Calculated properties

Y$_{6}$CuBi$_{2}$ [P31m], tin on the bismuth site (SnBi), substitution level 1/6
functional: r²SCAN
spin polarization near the Fermi level: 13.10 %
largest local spin magnetic moment μ$_{spin}$: 0.547 μB

Y4CSeS2 [P2/m], B substituting for S (site 2 of 2), 1 in 8
functional: LDA
density of states N(E) averaged over approximately E$_{F}$ ± 0.4 eV: 0.277 states/eV per atom

Zr$_{3}$TaC$_{2}$N$_{2}$ [R-3m], neutral vacant tantalum site (VTa), 32-atom host supercell, chemical potentials taken from the elemental phases
functional: PBEsol
formation enthalpy: 6.7 eV

KRuS$_{3}$ [R-3m]
functional: WC
remark: doubtful: it includes the strain energy of another functional's geometry
enthalpy of formation: -0.6 eV per atom

Fe$_{9}$Se$_{7}$S [F-43m]
functional: SOGGA
remark: doubtful: it includes the strain energy of another functional's geometry
enthalpy of formation: -0.2 eV per atom

chalcopyrite silver gallium sulfide [I-42d], ruthenium on the gallium site (RuGa), substitution level 1/10
functional: PBEsol
substitution energy: 2.9 eV

Ta$_{5}$Mo$_{3}$(110) [P4/mmm], d$_{slab}$ = 9.1 Å
functional: r²SCAN
surface energy: 2.7 J m-2

Nb4VN5 [P-6m2], C substituting for N (site 2 of 3), 1 in 20
functional: r²SCAN
substitution energy: 1.9 eV

W$_{2}$TiMoTe$_{8}$ [P3m1], antimony on the tellurium site (SbTe) (site 8 of 8), substitution level 1/24
functional: r2SCAN+rVV10
density of states N(E) averaged over approximately E$_{F}$ ± 0.4 eV: 0.321 states/eV per atom

Ti$_{3}$Nb$_{2}$C$_{4}$(001) [C2/m], d$_{slab}$ = 19.6 Å
functional: PET-OMat-S (machine-learned potential)
surface energy: 1.9 J m-2

CrGa$_{2}$AlO$_{6}$ [R3], nickel on the chromium site (NiCr), substitution level 1/4
functional: PBEsol
substitution energy: 3.2 eV

Hf$_{3}$ZrTiSe$_{10}$, sulfur on the selenium site (SSe) (site 2 of 10) in a sheet, substitution level 1/20
functional: HISS
calculated largest spacing between adjacent energy levels near the Fermi level: 1.374 eV
calculated occupied-unoccupied gap: 1.374 eV

Ni$_{2}$TlSe$_{2}$ [I4/mmm], neutral selenium-on-nickel antisite defect (SeNi), cell size N$_{atoms}$ = 25
functional: LDA
density of states N(E) averaged over approximately E$_{F}$ ± 0.4 eV: 0.772 states/eV per atom

Nb$_{13}$W$_{3}$ [Amm2], neutral vacant niobium site (VNb) (site 2 of 7), cell size N$_{atoms}$ = 32
functional: r²SCAN
average outward displacement of the defect's nearest neighbors: -0.105 angstrom
largest displacement magnitude among host-lattice atoms: 0.132 angstrom

Hf$_{2}$GaC [R-3m], neutral vacant hafnium site (VHf), 28-atom host supercell, chemical potentials taken from the elemental phases
functional: TM
remark: doubtful: it includes the strain energy of another functional's geometry
formation enthalpy: 5.7 eV

Cd$_{2}$SnGeP$_{4}$ [I-4]
functional: r²SCAN
electron effective mass m*: 0.09 m_e

Pt$_{4}$NiAg(101) [P4/mmm], d$_{slab}$ = 8.0 Å
functional: HISS
remark: doubtful: it includes the strain energy of another functional's geometry
surface energy: 1.6 J m-2

Mn$_{3}$Ga(10-10) [P6$_{3}$/mmc], d$_{slab}$ = 8.8 Å
functional: PBEsol
remark: not the ground state; doubtful
surface energy: 1.8 J m-2

SnPtS3Se [Cm], sheet, 1 layer
functional: rVV10
calculated band-gap energy: 1.3 eV

MgCuAs(11-20) [P3m1], d$_{slab}$ = 4.1 Å
functional: HSE06
calculated smallest direct gap: 1.314 eV

RuRh$_{3}$(0001) [P6$_{3}$/mmc], d$_{slab}$ = 6.5 Å
functional: HISS
E$_{vac}$ − E$_{F}$: 4.9 eV

VPt$_{2}$Pd$_{6}$ [Fmmm], copper on the platinum site ($\mathrm{Cu_{Pt}}$), substitution level 1/6
functional: HSE06
density of states N(E) averaged over approximately E$_{F}$ ± 0.4 eV: 0.604 states/eV per atom

ordered Cd$_{0.2}$Hg$_{0.8}$Te(100) [Imm2], d$_{slab}$ = 9.2 Å
functional: HSE06
calculated smallest direct gap: 1.433 eV
expt.: bulk Cd0.2Hg0.8Te (alloy, F-43m): band gap 0.16 eV (298 K, optical absorption)

ordered W$_{0.8}$Mo$_{0.2}$S$_{2}$ [R3m], phosphorus on the sulfur site (PS) (site 5 of 10), substitution level 1/30
functional: optPBE-vdW
remark: doubtful: it includes the strain energy of another functional's geometry
substitution energy: 1.8 eV